With PBEsol on HSE06 geometries, we obtain for the complex formed by Zn replacing Al and Zr replacing Al in AlN (charge +1, spin 1/2, about Cs symmetry, nucleus: N with 3 Al at 1.90 Å and 1 Zn at 2.18 Å, with the most spin) a ¹⁴N isotropic hyperfine coupling constant of 10.2 MHz, a ¹⁴N dipolar HFCC A_dip (A∥ = A_iso + 2A_dip) of 18.8 MHz, a ¹⁴N nuclear quadrupole coupling constant of 3.78 MHz and a local spin population from Voronoi analysis of 0.397 electrons.